DFT results

Formula  Symmetry  Case  Method  Result
Ti₄Ni₃Pt₃  C2/m  2 + 2 superlattice  HSE06  cell volume per atom 14.2 Å³ per atom
ZnGaPO  Pmc21  -  r2SCAN  density of electronic states g(E) within roughly 0.4 eV on either side of the Fermi level 0.095 states/eV per atom